HISS gives a single F-for-O substitution in amorphous-phase InGaZnO4 (O site with d(O–Zn) = 1.91 Å and d(O–In) = 2.09, 2.18, 2.27 Å in the defect-free cell) (remark: a learned potential made the glass; not checked against measurements; one site in one model) an energy change on filling the oxygen vacancy from ½F2 (charge 0 before and +1 after, Fermi level at the conduction band edge, negative if favourable) of -3.95 eV and an energy change on filling the oxygen vacancy from ½F2 (charge +2 before and +1 after, Fermi level at the conduction band edge, negative if favourable) of -5.93 eV.